Calculated properties

When an N atom (bonded to 2 C and Zr, and to Ru of the surface; one of 2 alike) of intact adsorbed Zr(NMe2)4 on bare (110) face of RuAl (adsorbate coverage of 1.00 per nm²) is calculated with r2SCAN on r2SCAN+rVV10 geometries, the Q$_{Bader}$ of N (ground state) is -1.22 e, the net Bader charge of the core-ionized nitrogen atom, core-hole charge included is -1.19 e and the core-hole-induced increase in the adsorbate's Bader electron count (overestimates CT) is 0.61.
We ran r2SCAN on r2SCAN+rVV10 geometries on an N atom (bonded to 2 C and Zr) of intact adsorbed ZrCp(NMe2)3 on p(2×2) asymmetric-dimer reconstruction of clean Si(100) (adsorbate coverage of 0.85 per nm²) (remark: partly dissociated, with a bond stretched by over 18%) and found that its Q$_{Bader}$ of N (ground state) is -1.25 e, its net Bader charge of the core-ionized nitrogen atom, core-hole charge included is -1.19 e and its core-hole-induced increase in the adsorbate's Bader electron count (overestimates CT) is 0.32.
When an N atom (bonded to 5 Ti at 2.09 to 2.15 Å and 1 La at 2.84 Å; bonded to the added La; in the electrode's outer plane) at La on Hf's site (2.8 Å into the monoclinic HfO2(010) from the electrode's outer plane) in a stack of monoclinic HfO2(010) between TiN(001) electrodes is calculated with DFT-r2SCAN (remark: one small model of the interface; the stack has a lower, rebuilt form), the topological (Bader) charge of N in the ground state is -1.75 e.
We ran r2SCAN on r2SCAN+rVV10 geometries on an N atom (in C16H41N4Nb; bonded to C and Nb) of reacted Nb(NtBu)(NEt2)3 (turned into C16H41N4Nb (with H2 from the slab, on O)) on α-cristobalite SiO2(101) with 4.9 single silanols per nm² (coverage 0.61 per nm²) (remark: other products may be lower) and found that its Q$_{Bader}$ of N (ground state) is -1.16 e, its net Bader charge of the core-ionized nitrogen atom, core-hole charge included is -1.07 e and its core-hole-induced increase in the adsorbate's Bader electron count (overestimates CT) is 0.15.
When Ge on Si's site next to P on Si's site in beta-Si3N4 in P63/m (charge +1) is calculated with DFT-r2SCAN, the Bader partial charge q on one nitrogen atom lying 2.9 Å from the defect center is -2.25 e, the Bader partial charge q on one nitrogen atom lying 3.0 Å from the defect center is -2.09 e, the average net Bader charge of 2 silicon atoms at a distance of 3.6 Å from the defect centre is 3.11 e, the average net Bader charge of 2 silicon atoms at a distance of 3.9 Å from the defect centre is 3.12 e, the Bader partial charge q on one silicon atom lying 4.2 Å from the defect center is 3.11 e and the Bader partial charge q on one silicon atom lying 4.4 Å from the defect center is 3.11 e.
We ran r2SCAN on r2SCAN+rVV10 geometries on an N atom (in C6H18N3Zr; bonded to 2 C and Zr, and to Hf of the surface; one of 2 alike) of reacted Zr(NMe2)4 (split into C6H18N3Zr (on Hf and O) and C2H7N (with H from the slab, with no bond to the surface)) on hydroxylated m-HfO$_2$($\bar{1}$11) with terminal and bridging OH coverages of 2.3 and 2.3 nm⁻² (adsorbate coverage of 0.76 per nm²) (remark: other products may be lower) and found that its Q$_{Bader}$ of N (ground state) is -1.31 e, its net Bader charge of the core-ionized nitrogen atom, core-hole charge included is -1.22 e, its core-hole-induced increase in the adsorbate's Bader electron count (overestimates CT) is 0.22 and its spread of the N 1s initial-state shifts across like atoms (highest minus lowest) is 0.17 eV.
When a F atom occupying a N lattice site complexed with a Sn atom occupying a Ga lattice site in hexagonal gallium nitride (charge +1, atom: N with 3 Ga at 1.93 to 1.95 Å and 1 Sn at 2.12 Å, 2.1 Å from the defect) is calculated with DFT-r2SCAN, the QTAIM atomic charge of N in the ground state is -1.60 e and the Bader charge difference Δq of N (defective minus pristine crystal) is 0.01 e.
We ran r2SCAN on r2SCAN+rVV10 geometries on an N atom (bonded to 3 O) of gaseous nitric acid (HNO3) (free molecule) and found that its Q$_{Bader}$ of N (ground state) is 0.89 e and its net Bader charge of the core-ionized nitrogen atom, core-hole charge included is 0.31 e.
When a Re atom occupying an Al lattice site in wurtzite aluminum nitride in P6$_3$mc, No. 186 (net charge 0 e) is calculated with DFT-r2SCAN, the average net Bader charge of 2 nitrogen atoms at a distance of 3.6 Å from the defect centre is -2.40 e and the Bader partial charge q on one aluminum atom lying 4.5 Å from the defect center is 2.40 e.
We ran r2SCAN on r2SCAN+rVV10 geometries on an N atom (bonded to 3 F, and to Ti of the surface) of intact adsorbed NF3 on clean C54-TiSi$_2$(001) (adsorbate coverage of 0.64 per nm²) (remark: the thin slab distorts; the surface is metastable, as it has a lower form; at best metastable, as a reacted form is lower) and found that its Q$_{Bader}$ of N (ground state) is 0.76 e, its net Bader charge of the core-ionized nitrogen atom, core-hole charge included is 0.27 e and its core-hole-induced increase in the adsorbate's Bader electron count (overestimates CT) is 1.12.
When an N atom (in C9H24HfN3; bonded to 2 C and Hf; one of 3 alike) of the adsorbed product of the step O-H* + Hf(NEtMe)4 → O-Hf(NEtMe)3* + HNEtMe on hydroxyl-covered (0001) face of alpha-Al$_2$O$_3$ bearing 15.3 bridged OH groups per square nanometre (adsorbate coverage of 0.73 per nm²) is calculated with r2SCAN on r2SCAN+rVV10 geometries (remark: the product may have lower forms), the Q$_{Bader}$ of N (ground state) is -1.26 e, the net Bader charge of the core-ionized nitrogen atom, core-hole charge included is -1.20 e, the core-hole-induced increase in the adsorbate's Bader electron count (overestimates CT) is 0.14 and the spread of the N 1s initial-state shifts across like atoms (highest minus lowest) is 0.26 eV.
When a vacant Si site in sinoite (disilicon dinitride oxide) (charge -4, atom: N with 2 Si at 1.59 Å, 1.6 Å from the defect) is calculated with DFT-r2SCAN, the QTAIM atomic charge of N in the ground state is -2.23 e and the Bader charge difference Δq of N (defective minus pristine crystal) is 0.08 e.
When an N atom (bonded to 2 H and C, and to Zn of the surface; donating an H bond to O) of intact adsorbed aniline on pristine am-InGaZnO$_4$ surface (adsorbate coverage of 0.86 per nm²) is calculated with r2SCAN on r2SCAN+rVV10 geometries (remark: one small patch, and a learned potential made the glass), the Q$_{Bader}$ of N (ground state) is -1.30 e, the net Bader charge of the core-ionized nitrogen atom, core-hole charge included is -1.27 e and the core-hole-induced increase in the adsorbate's Bader electron count (overestimates CT) is 0.21.
When an N atom (in C6H17N2OZr; bonded to 2 C and Zr) of the adsorbed product of the step O-Zr(NEtMe)3* + H2O → O-Zr(NEtMe)2(OH)* + HNEtMe (earlier: Zr(NEtMe)4 binds at O-H and loses NEtMe as HNEtMe) on hydroxylated ($\bar{1}$11) face of monoclinic-phase ZrO$_2$ bearing 4.5 bridging OH groups per square nanometer (adsorbate coverage of 0.75 per nm²) is calculated with r2SCAN on r2SCAN+rVV10 geometries (remark: the product may have lower forms), the Q$_{Bader}$ of N (ground state) is -1.32 e, the net Bader charge of the core-ionized nitrogen atom, core-hole charge included is -1.22 e and the core-hole-induced increase in the adsorbate's Bader electron count (overestimates CT) is 0.22.
We ran r2SCAN on r2SCAN+rVV10 geometries on an N atom (bonded to 3 H, and to Al of the surface) of intact adsorbed NH3 on bare NiAl(110) (coverage 1.08 per nm²) and found that its Q$_{Bader}$ of N (ground state) is -1.39 e, its net Bader charge of the core-ionized nitrogen atom, core-hole charge included is -1.47 e and its core-hole-induced increase in the adsorbate's Bader electron count (overestimates CT) is 0.42.
We ran r2SCAN on r2SCAN+rVV10 geometries on an N atom (in C8H23N4Zr; bonded to 2 C and Zr) of reacted Zr(NMe2)4 (split into C8H23N4Zr (on W) and H (on W)) on bare W(110) slab (adsorbate coverage of 0.88 per nm²) (remark: other products may be lower) and found that its Q$_{Bader}$ of N (ground state) is -1.28 e.